Computed values

compound	symmetry	system	theory	remark	result
alpha-quartz SiO2	P3221	C on Si's site next to interstitial Na, charge 0, C1 symmetry, atom: the defect's C, with 3 O as neighbours	DFT-r2SCAN	-	largest wavenumber from the one-atom partial Hessian (rest of the lattice frozen) 1074 cm^-1; ν̃_E (intermediate-stiffness axis, all other atoms fixed) 936 cm^-1; lowest principal Einstein frequency of the atom with the rest of the lattice held fixed 730 cm^-1
HfO2	Pca2_1, orthorhombic	defect pair of a substitutional C impurity at the O site and H in an interstitial position, charge -3, at a 4-fold site of O, C1 symmetry, atom: the defect's H, with 3 Hf and 5 O as neighbours	DFT-r2SCAN	-	largest wavenumber from the one-atom partial Hessian (rest of the lattice frozen) 1506 cm^-1; ν̃_E (intermediate-stiffness axis, all other atoms fixed) 1262 cm^-1; lowest principal Einstein frequency of the atom with the rest of the lattice held fixed 1040 cm^-1
4H-SiC	-	defect pair of a substitutional As impurity at the Si site and C on the Si site, 4H polytype, charge +1, C1 symmetry, atom: the defect's C, with 4 C as neighbours	DFT-r2SCAN	the defect has a further local mode, which wasn't calculated	largest wavenumber from the one-atom partial Hessian (rest of the lattice frozen) 705 cm^-1; ν̃_E (intermediate-stiffness axis, all other atoms fixed) 695 cm^-1; lowest principal Einstein frequency of the atom with the rest of the lattice held fixed 690 cm^-1
diamond cubic Si	Fd-3m	B on Si's site next to a vacancy of Si, charge 0, Cs symmetry, atom: the defect's B, with 3 Si as neighbours	DFT-r2SCAN	-	largest wavenumber from the one-atom partial Hessian (rest of the lattice frozen) 628 cm^-1; ν̃_E (intermediate-stiffness axis, all other atoms fixed) 626 cm^-1; lowest principal Einstein frequency of the atom with the rest of the lattice held fixed 362 cm^-1
β-Si3N4	P63/m	interstitial Si, charge +1, S6 symmetry, atom: the defect's Si, with 6 N and 6 Si as neighbours	RPBE at r²SCAN's lattice	-	largest wavenumber from the one-atom partial Hessian (rest of the lattice frozen) 220 cm^-1
alpha-Al2O3	R-3c, rhombohedral	defect pair of a substitutional C impurity at the Al site and H in an interstitial position, charge 0, C3 symmetry, atom: the defect's C, with 1 H and 3 O as neighbours	DFT-r2SCAN	-	largest wavenumber from the one-atom partial Hessian (rest of the lattice frozen) 1287 cm^-1; ν̃_E (intermediate-stiffness axis, all other atoms fixed) 835 cm^-1; lowest principal Einstein frequency of the atom with the rest of the lattice held fixed 831 cm^-1